First-principles data

Task: estimate the r2SCAN+rVV10 with HSE06 band edges result for single-layer SnSe in contact with Ru(101̄0) (remark: the sheet didn't stay whole; this method failed a lab check: a barrier's change between two contacts, against spectra).
Answer: n-type Schottky barrier height 0.388 eV and p-type Schottky barrier height 1.157 eV

Task: estimate the r2SCAN+rVV10 result for P63/mmc Hf2S(10-10) on P3121 BiPO4(0001) (remark: this method failed a lab check: work of separation).
Answer: work of separation per unit area 2.14 J/m2

Task: estimate the r2SCAN+rVV10 result for TbHg(110) [Pm3̄m] grown on Te(101̄0) [P3₁21] (remark: this method failed a lab check: work of separation).
Answer: work of separation per unit area 1.93 J/m2

Task: estimate the r2SCAN+rVV10 with HSE06 band edges result for F-43m SiGe(110) on P4/nmm ThOSe(001).
Answer: valence band offset (SiGe relative to ThOSe) 1.49 eV and conduction band offset (SiGe relative to ThOSe) 1.19 eV

Q: What does r2SCAN+rVV10 with HSE06 band edges give for KLaS₂(101̄1) [R3̄m]/Ba₂TiSi₂O₈(100) [P4bm]?
A: The valence band offset (KLaS₂ relative to Ba₂TiSi₂O₈) is 2.46 eV and the conduction band offset (KLaS₂ relative to Ba₂TiSi₂O₈) is 0.04 eV.

Q: What does r2SCAN with HSE06 band edges give for TiSi on AlGaSb2(001) (remark: this method failed a lab check: a barrier's change between two contacts on one III–V crystal; this method failed a lab check: a barrier's change between two nitrides or other such compounds on Si or Ge)?
A: The n-type Schottky barrier height is 0.43 eV and the p-type Schottky barrier height is 0.42 eV.

Q: What does r2SCAN+rVV10 give for Fe₄N(110) [Pm3̄m] grown on La₂Hf₂O₇(110) [Fd3̄m] (remark: this method failed a lab check: work of separation)?
A: The work of separation per unit area is 1.47 J/m2.

Task: estimate the r2SCAN with HSE06 band edges result for TiRu/α-Ga₂O₃(112̄0) (remark: this method failed its lab check).
Answer: n-type Schottky barrier height 0.34 eV and p-type Schottky barrier height 4.28 eV

Q: What does r2SCAN+rVV10 give for TaB₂(0001) [P6/mmm] grown on Ru₅Si₃(010) [Pbam]?
A: The work of separation per unit area is 5.53 J/m2, the shortest interatomic distance across the interface is 2.47 Å and the contact potential difference is 0.24 eV.

Q: What does r2SCAN+rVV10 give for GeAsSe(001) [Pnna] grown on HgCdTe₂(100) [P4̄m2] [zincblende (110)]?
A: The work of separation per unit area is 0.18 J/m2, the shortest interatomic distance across the interface is 3.46 Å and the interface dipole Δ is 0.01 eV.

Task: estimate the r2SCAN result for amorphous SiO₂/largely crystalline HfO₂ with a layer of Sc-P oxide containing 75% Sc and 25% P (remark: a learned potential made the glass).
Answer: change in threshold voltage -0.219 V, added thickness 2.542 Å and relative energy per cation (crystalline oxide = 0) -0.122 eV

Q: What does r2SCAN+rVV10 give for Nb(110) [Im3̄m] grown on As₂Te₃(201) [C2/m] (remark: this method failed a lab check: work of separation)?
A: The work of separation per unit area is 2.72 J/m2.

Task: estimate the r2SCAN+rVV10 with HSE06 band edges result for CaHI(001) [P4/nmm]/ZnSb₂O₆(100) [P4₂/mnm].
Answer: valence band offset (CaHI relative to ZnSb₂O₆) 2.40 eV and conduction band offset (CaHI relative to ZnSb₂O₆) 3.50 eV

Task: estimate the r2SCAN+rVV10 with dielectric-dependent hybrid r2SCAN band edges result for CdSnP₂(110) [I4̄2d]/AlInAs₂(100) [P4̄m2] [zincblende (110)] (remark: not checked against measurements).
Answer: valence band offset (CdSnP₂ relative to AlInAs₂) -0.15 eV and conduction band offset (CdSnP₂ relative to AlInAs₂) -0.45 eV

Task: estimate the r2SCAN result for Mo3Os on Cd2SeTe(110).
Answer: specific interfacial energy 1.49 J/m2

Q: What does r2SCAN+rVV10 with HSE06 band edges give for CdTe(110) [F4̄3m]/K₂PdCl₆(110) [Fm3̄m]?
A: The valence band offset (CdTe relative to K₂PdCl₆) is 1.98 eV and the conduction band offset (CdTe relative to K₂PdCl₆) is 1.13 eV.